| Crystal | Symmetry | Method | Remark | Result |
|---|---|---|---|---|
| KLaCdF6 | P-6 | r2SCAN | doubtful | harmonic mean of the directional hole effective masses 7.465 m0 |
| Cs2CaH4 | No. 139 | PBEsol | - | harmonic mean of the directional hole effective masses 0.954 m0 |
| Mn2CuAs2O8 | No. 2 | HSE06 | - | harmonic mean of the directional hole effective masses 2.395 m0; maximum local spin moment 4.349 μ_B |
| Ag3PO3 | No. 161 | WC | - | harmonic mean of the directional hole effective masses 0.621 m0 |
| AgBiSF2 | No. 63 | PBEsol | - | harmonic mean of the directional hole effective masses 1.458 m0 |
| Ge3SSeTe | No. 8 | r2SCAN+rVV10 | - | harmonic mean of the directional hole effective masses 0.058 m0 |
| Rb4IrO4 | No. 12 | HSE03 | doubtful | harmonic mean of the directional hole effective masses 7.482 m0 |
| MgCdZn2Te4 | No. 156 | vdW-DF2 | - | harmonic mean of the directional hole effective masses 0.225 m0 |